Simulation summary

With the study of a defect in DD-RSH-CAM (with r2SCAN+rVV10's lattice and size correction), we obtain for interstitial N in zinc-blende InP (space group F-43m) an EC − ED (DD-RSH-CAM) of 0.70 eV and a DD-RSH-CAM energy separation between the deepest defect level and the nearer of the VBM and CBM of 0.70 eV.

Calculations on Sr2Ga2O5 (space group Ima2) with G₀W₀@r2SCAN (with r2SCAN's spin-orbit coupling added) yield a computed lowest direct energy gap at the G0W0 level including spin–orbit interaction of 4.16 eV and a computed ΔEg (direct minus fundamental, SOC-corrected G0W0) of 0.00 eV.

Calculations on BiSb2Te3 (space group #164) with DFT (LDA) yield a net magnetic moment μ of 0.0 μB per atom.

With hybrid DFT (HSE06), we obtain for Bi3FeO7 (space group #20) a computed Eg (direct) of 0.19 eV.